## Co/Si-terminated CoSi$_{2}$(110) with one outermost Co atom replaced by Mo
rev-vdW-DF2 results
remark: this method missed its lab check on pure metals
formation energy of substitutional Mo on the Co site, referenced to solid Mo and ferromagnetic solid Co: 1.36 eV

## clean Mo(110), one impact of a neutral 50 eV Ar atom, angle to normal: 75°, impact parameters: 1.79 Å and 1.24 Å (two top-layer Mo atoms), slab temperature: 0 K, depth origin: topmost host atom, positive downward
r2SCAN molecular dynamics results
remark: one trajectory, not a mean
instantaneous slab kinetic energy (t = 205.2 fs): 0.56 eV

## gas-phase dissociative ionization e⁻ + Cu(nacnac)(SMe2) → Cu(nacnac) + Me2S⁺ + 2 e⁻, nacnac: N,N'-dimethyl-2,4-pentanediiminato
PBE0-D3(BJ)//ωB97X-D3(BJ) results
remark: not checked against measurements
reaction threshold energy from thermochemistry at 0 K: 9.46 eV

## amorphous InGaZnO$_{4}$ with a low mass density of 5.24 g cm⁻³, O atom (bonded to 1 In and 3 Zn; 2.81 Å from the defect) at an O vacancy with one H 2.1 Å away (charge -1; as H on metal; the missing O was bonded to 2 Ga and 1 Zn; the metals nearest to the vacant site are Ga at 1.4 Å, Ga at 1.4 Å, Zn at 1.9 Å, Ga at 3.8 Å and In at 3.8 Å)
HSE06 on r2SCAN geometries results
remark: such values missed their lab check; a learned potential made the glass; metals trap two of the electrons, and in HSE06 such forms are almost never as stable as charge +1
C_Q(¹⁷O): 1.15 MHz

## the gas-phase protolysis WH3Br2 + H2 → WH4Br + HBr
PBE0-D3(BJ)//ωB97X-D3(BJ) results
remark: the same calculation in ωB97M-V missed its lab check on transition metals' reaction enthalpies; strong spin-orbit coupling is left out
ΔH of reaction at 298 K: 146.8 kJ mol⁻¹

## regular Si atom (as a self-trapping site) near the interface of amorphous HfO2 on amorphous SiO2, a-SiO$_{2}$ side, 2.9 Å from interface 1, site with 4 O nearest neighbors
TASK results
remark: one site in one model; a nearby site is lower; not converged with the cell's size; the same calculation in HSE06 missed its lab check
effective correlation energy U for defect charge q = -1: -0.18 eV

## layered hexagonal (held flat) AlN with Ca on 16.7% of the cation sites and Hf on 16.7% of the cation sites, clamped to the wurtzite phase's (0001) plane at -1% biaxial strain, one quasi-random Al32Ca8Hf8N48 cell
HSE06 on r2SCAN+rVV10 geometries results
remark: not checked against measurements
energy relative to the wz film: 375.5 meV per formula unit

## diffusion of the Al self-interstitial along the coincidence interface of RuAl(110) with O-terminated α-quartz SiO2(0001), surface cell ratio 10:6, misorientation 0°, ε1 = 1.1% and ε2 = -1% in SiO$_{2}$
r2SCAN meta-GGA results
remark: this method missed its lab check; an idealized interface; the host has moments that may be an artifact; not relaxed in its magnetic state; the interface was relaxed in a higher electronic state
ΔE$_{m}$ ([001]): 2.05 eV
ΔE$_{m}$ ([1-10]): 1.86 eV